Computed values

Compound & Symmetry & Case & Functional & Remark & Result \\
\hline
PdNiCa2O6 & R-3 & ordering with R-3 symmetry, 100% of pairs unlike & PBEsol & doubtful & hole effective mass m_h* harmonically averaged over directions 5.937 m_0 \\
Ru3Fe & Pmm2 & - & HSE06 & doubtful: it includes the strain energy of another functional's geometry & ΔH_f 0.53 eV atom⁻¹ \\
CrBrI2 & Amm2 & - & rVV10 & not the ground state; doubtful & hole effective mass m_h* harmonically averaged over directions 2.076 m_0 \\
Ag2InSb & P4/mmm & - & WC & - & density of electronic states g(E) within roughly 0.2 eV on either side of the Fermi level 0.462 states/eV per atom; average Fermi velocity 8.751 10⁵ m/s \\
ScCsS2 & R-3m & - & MACE-MPA-0 (machine-learned potential) & without LO-TO splitting & highest optical phonon frequency at Γ 312 cm⁻¹ \\
LiFeI4 & P2/m & spins alternating (010) planes & vdW-DF-cx & doubtful: the gap is so narrow that the bands may be crossed or inverted & calculated E_g 0.11 eV \\
MgCu2GeTe4 & I-4 & - & MACE-MPA-0+D3(BJ) (machine-learned potential) & - & ΔH_f -0.19 eV atom⁻¹ \\
Ni2VZrSi4 & P4mm & - & revTPSS & doubtful: it includes the strain energy of another functional's geometry & ΔH_f -0.65 eV atom⁻¹ \\
C7H6N4Se3 & P-1 & - & r2SCAN+D4 & doubtful: it includes the strain energy of another functional's geometry & ΔH_f 0.11 eV atom⁻¹ \\
ordered Mg0.25Cd0.75S & R3m & - & TASK & - & calculated E_g 2.98 eV \\
Cs2MoF6 & P-3m1 & - & PBEsol+SOC & - & density of electronic states g(E) within roughly 0.2 eV on either side of the Fermi level 0.862 states/eV per atom; largest local spin magnetic moment μ_spin 1.662 Bohr magnetons; highest atom-resolved orbital moment m_L in absolute value 0.283 Bohr magnetons \\
C9H6AuClN3PS3 & P-1 & under 2 GPa pressure & r2SCAN+D4 & - & calculated minimum direct energy gap 3.007 eV \\
C7H12Cl6N6O6 & C2 & at 3 GPa & r2SCAN+D3(BJ) & - & minimum optical phonon frequency ω_min at the Γ point (imaginary modes negative) 54.40 cm⁻¹ \\
copper indium ditelluride & Pmn2_1 & (001) plane strained biaxially by -1.5% & r2SCAN & - & maximum first-shell bond length around copper 2.620 angstrom; relative change in the (001) interplanar spacing 1.796 % \\
AuAgK2Te2 & C2/m & - & PBEsol & - & V/N 33.7 Å³/atom \\
L10 titanium monoaluminide & - & +3% shear deformation between [110] and [001] & LDA & - & density of electronic states g(E) within roughly 0.2 eV on either side of the Fermi level 0.920 states/eV per atom; average Fermi velocity 3.647 10⁵ m/s; E_strain 5.390 meV per atom; σ_shear 3.747 GPa \\